Simulation summary

compound & system & method & remark & defect level (+5/+4) above E$_V$ of a-InGaZnO$_4$ [eV] \\
\hline
N on O's site near the interface of amorphous SiO2 on amorphous InGaZnO4 & 3.0 Å into the amorphous InGaZnO4 from interface 1 & HISS & one site in one model; one charge is only metastable; the glass itself may hold the carrier; includes a wider rearrangement of the stack; an unsure charge correction; the same calculation in HSE06 missed its lab check & 3.61 \\